Computed values

Formula; Case; Theory; Result
gaseous ZnCl2(CO); name: carbonyldichlorozinc; ωB97X-D3(BJ); "zero-point energy 0.243 eV; lowest harmonic wavenumber 44 cm-1; highest harmonic wavenumber 2294 cm-1"
gaseous POBr2⁻; singlet, anion of: dibromooxophosphorus; ωB97X-D3(BJ); zero-point energy 0.153 eV